According to DFT-r2SCAN, ZnMg3O4 in Cm has a mean Bader charge on magnesium atoms of 1.73 e, a mean Bader charge on zinc atoms of 1.25 e and a mean Bader charge on oxygen atoms of -1.61 e. According to DFT-r2SCAN, Mn2Gd3C6 in P63/m has a mean Bader charge on gadolinium atoms of 1.67 e, a mean Bader charge on manganese atoms of 0.70 e and a mean Bader charge on carbon atoms of -1.07 e. According to DFT-r2SCAN, Pd9Zr2Sc in P4/mmm has a mean Bader charge on scandium atoms of 1.66 e, a mean Bader charge on zirconium atoms of 1.81 e and a mean Bader charge on palladium atoms of -0.59 e. According to r2SCAN+rVV10, CaBa3S4 in Cmmm has a mean Bader charge on barium atoms of 1.45 e, a mean Bader charge on calcium atoms of 1.56 e and a mean Bader charge on sulfur atoms of -1.48 e.